Computed values

compound & space group & case & functional & remark & result \\
\hline
Sb2SeTe2 & - & sheet & PET-OMat-S (machine-learned potential) & - & frequency of the lowest Γ-point optical mode (negative values denote imaginary frequencies) 47.02 1/cm \\
Ga2PSb & P-4m2, #115 & (001) biaxial strain, ε = +1.2% & CHGNet 0.3.0+D3(BJ) (machine-learned potential) & - & strain-induced change in total energy 0.607 meV per atom; mean in-plane normal stress in the tension-positive convention 0.328 GPa \\
hexagonal Ni2In & P63/mmc & at 8 GPa & r²SCAN & - & change in cell volume -4.497 % \\
Mg3Na2P2S & P4/mmm, #123 & in the Mg3Ag2P2S lattice & PBEsol & - & mean density of states in a window of roughly ±0.2 eV centred on EF 0.227 states/eV per atom \\
MgZnO2 & R3m & +2% biaxial strain in the (10-10) plane, other dimensions held & PET-MAD-S 1.6 (machine-learned potential) & - & strain-induced change in total energy 8.695 meV per atom; mean in-plane normal stress in the tension-positive convention 5.703 GPa \\
Sr2TiRuO6 & P4/mmm & +3% biaxial strain in the (001) plane & PBE & - & computed Eg 0.0 eV \\
YReFe2Si2 & Cmmm, #65 & - & LDA & - & mean density of states in a window of roughly ±0.2 eV centred on EF 1.087 states/eV per atom; spin polarisation of the electronic states near the Fermi level -19.53 %; maximum local spin moment 1.221 μB \\
CoNiAl4 & P4/nmm, #129 & - & MACE-MPA-0 (machine-learned potential) & without LO-TO splitting & highest phonon wavenumber at q = 0 (without LO–TO splitting) 303 1/cm \\
SnSiGe2 & P-4m2, #115 & -3% uniaxial strain parallel to [100] & PET-MAD-S 1.6 (machine-learned potential) & - & frequency of the lowest Γ-point optical mode (negative values denote imaginary frequencies) 74.99 1/cm \\
CaLuNH2 & P-6m2, #187 & - & LDA & doubtful: it includes the strain energy of another functional's geometry & ΔEf -0.5 eV per atom \\
TaW2MoS8 & Pmm2, #25 & - & GFN1-xTB (tight binding) & - & mean density of states in a window of roughly ±0.4 eV centred on EF 0.282 states/eV per atom \\
Tl4C3 & R-3m & - & LDA & - & incompressibility 85 GPa \\